First-principles data

## trigonal HgCdTe2 (P3m1, no. 156)
rev-vdW-DF2 results
volume: 35.7 Å³/atom